DFT results

Within PBE0-D3(BJ)//ωB97X-D3(BJ), the gas-phase reaction e + IrCl(PF3) → PF3⁺ + IrCl + 2e (remark: not checked against measurements) is found to have a thermochemical threshold at 0 K of 13.73 eV.
the gas-phase dissociative ionization e⁻ + Rh(acac)(C2H4)2 → Rh(acac)(C2H4)⁺ + C2H4 + 2 e⁻ (acac: acetylacetonato) was studied in r2SCAN-D4//ωB97X-D3(BJ) (remark: not checked against measurements), where its thermochemical threshold at 0 K equals 8.83 eV.
the gas-phase dissociative electron attachment e⁻ + ReO2(NMe2) → ReO(NMe2) + O⁻ was studied in PBE0-D3(BJ)//ωB97X-D3(BJ) (remark: not checked against measurements), where its thermochemical threshold at 0 K equals 5.78 eV.
the gas-phase reaction e + SbFBr → SbF + Br⁺ + 2e was studied in B2GP-PLYP-D3(BJ)//ωB97X-D3(BJ) (remark: not checked against measurements), where its thermochemical threshold at 0 K equals 14.44 eV.
Within B2GP-PLYP-D3(BJ)//ωB97X-D3(BJ), the gas-phase dissociative electron attachment e⁻ + PEt → P + C2H5⁻ (remark: not checked against measurements) is found to have a thermochemical threshold at 0 K of 2.88 eV.
Within CCSD(T)//ωB97X-D3(BJ), the gas-phase dissociative ionization e⁻ + OtBu → tBu⁺ + O + 2 e⁻ (parent molecule: tert-butoxyl radical) (remark: not checked against measurements) is found to have a thermochemical threshold at 0 K of 10.70 eV.
the gas-phase dissociative ionization e⁻ + Si(NMe2)(OH) → Si(NMe2) + OH⁺ + 2 e⁻ was studied in PBE0-D3(BJ)//ωB97X-D3(BJ) (remark: not checked against measurements), where its thermochemical threshold at 0 K equals 17.90 eV.
the gas-phase dissociative ionization e⁻ + Ru(dmbd)(CO)2 → Ru(CO)2⁺ + dmbd + 2 e⁻ (dmbd: 2,3-dimethylbutadiene) was studied in ωB97M-V//ωB97X-D3(BJ) (remark: not checked against measurements), where its thermochemical threshold at 0 K equals 9.96 eV.
the gas-phase dissociative electron attachment e⁻ + MoCl4(NEt2) → MoCl4⁻ + NEt2 was studied in r2SCAN-D4//ωB97X-D3(BJ) (remark: not checked against measurements), where its thermochemical threshold at 0 K equals -0.70 eV.
the gas-phase dissociative electron attachment e⁻ + GaMe2(OPh) → GaMe2 + OPh⁻ was studied in PBE0-D3(BJ)//ωB97X-D3(BJ) (remark: not checked against measurements), where its thermochemical threshold at 0 K equals 1.18 eV.
dissociative electron attachment to gas-phase BCl2(NH3) giving BCl(NH3)⁻ (a weakly bound complex of fragments) + Cl was studied in ωB97M-V//ωB97X-D3(BJ) (remark: not checked against measurements), where its thermochemical threshold at 0 K equals 4.35 eV.
Within ωB97M-V//ωB97X-D3(BJ), the process e⁻ + Mo(CO)5(PF3) → Mo(CO)4(PF3)⁻ + CO (DEA, gas phase) (remark: not checked against measurements) is found to have a thermochemical threshold at 0 K of -0.40 eV.
the gas-phase dissociative ionization e⁻ + MoH2Cl → MoH2⁺ (rearranged) + Cl + 2 e⁻ was studied in ωB97M-V//ωB97X-D3(BJ) (remark: not checked against measurements), where its thermochemical threshold at 0 K equals 10.97 eV.
the gas-phase dissociative electron attachment e⁻ + InMe(OAc) → InMe⁻ + OAc was studied in PBE0-D3(BJ)//ωB97X-D3(BJ) (remark: not checked against measurements), where its thermochemical threshold at 0 K equals 2.55 eV.
Within B2GP-PLYP-D3(BJ)//ωB97X-D3(BJ), the process e⁻ + SeO2(OH)2 → SeO2(OH)⁻ + OH (DEA, gas phase) (remark: not checked against measurements) is found to have a thermochemical threshold at 0 K of -1.16 eV.
the gas-phase dissociative electron attachment e⁻ + Al(OEt)2 → Al(OEt) + OEt⁻ was studied in PBE0-D3(BJ)//ωB97X-D3(BJ) (remark: not checked against measurements), where its thermochemical threshold at 0 K equals 1.15 eV.
Within B2GP-PLYP-D3(BJ)//ωB97X-D3(BJ), the gas-phase ion-pair dissociation e⁻ + SiOI → SiO⁺ + I⁻ + e⁻ (remark: not checked against measurements) is found to have a thermochemical threshold at 0 K of 9.27 eV.
the gas-phase dissociative ionization e⁻ + Ru(Me-amd)(CO) → Ru(Me-amd) + CO⁺ + 2 e⁻ (Me-amd: N,N'-dimethylacetamidinato) was studied in ωB97M-V//ωB97X-D3(BJ) (remark: not checked against measurements; a ground state's spin is unsure), where its thermochemical threshold at 0 K equals 16.57 eV.
Within PBE0-D3(BJ)//ωB97X-D3(BJ), the gas-phase ion-pair formation e⁻ + SiCl2(NMe2)2 → SiCl2(NMe2)⁺ + NMe2⁻ + e⁻ (remark: not checked against measurements) is found to have a thermochemical threshold at 0 K of 10.29 eV.
Within r2SCAN-D4//ωB97X-D3(BJ), the gas-phase ion-pair formation e⁻ + Sn(SiMe3)Cl3 → SnCl3⁻ + SiMe3⁺ + e⁻ (remark: not checked against measurements) is found to have a thermochemical threshold at 0 K of 5.21 eV.
Within CCSD(T)//ωB97X-D3(BJ), COF2⁺ formation from gas-phase CHF2O (e⁻ + CHF2O → COF2⁺ + H + 2e⁻) (parent molecule: difluoromethoxy radical) (remark: not checked against measurements) is found to have a thermochemical threshold at 0 K of 13.10 eV.
Within PBE0-D3(BJ)//ωB97X-D3(BJ), the reaction GeH3(NCO)(g) + e⁻ → GeH3(g) + NCO⁻(g) (remark: not checked against measurements) is found to have a thermochemical threshold at 0 K of 0.70 eV.
Within PBE0-D3(BJ)//ωB97X-D3(BJ), the gas-phase dissociative electron attachment e⁻ + Te(OMe) → Te + OCH3⁻ (remark: not checked against measurements) is found to have a thermochemical threshold at 0 K of 0.65 eV.
Within PBE0-D3(BJ)//ωB97X-D3(BJ), the gas-phase dissociative electron attachment e⁻ + InMe(O2CH) → InMe⁻ + O2CH (remark: not checked against measurements) is found to have a thermochemical threshold at 0 K of 2.68 eV.